| crystal | symmetry | functional | remark | E_f [eV/atom] |
|---|---|---|---|---|
| Pb2Ge3O8 | C2/m | r2SCAN | - | -1.70 |
| TiMoCN | R3m | LAK | doubtful: it includes the strain energy of another functional's geometry | -0.77 |
| Na2CdPb | Cmcm | r2SCAN | - | -0.23 |
| Li3VS3Te | R3m | HSE06 | - | -1.10 |
| YSCl | Pmmn | SevenNet-0+D3(BJ) (machine-learned potential) | - | -2.34 |
| SnSi3Sb4S4 | P1 | PET-OMat-S+D3(BJ) (machine-learned potential) | - | -0.23 |
| CdCN2 | P63/mmc | RPA@r2SCAN | - | 0.11 |
| Ba2Y2O5 | C2/m | MACE-MPA-0 (machine-learned potential) | - | -3.18 |
| YScGa2N4 | R3m | PBEsol | - | -0.99 |
| IrNiSi | P4/nmm | rMS-RPBEl | - | -0.46 |
| ZrSn3Se6Te2 | P3m1 | rev-vdW-DF2 | - | -0.51 |
| Cd2Pb3SnS6 | P3m1 | PET-OMAD-S (machine-learned potential) | - | -0.52 |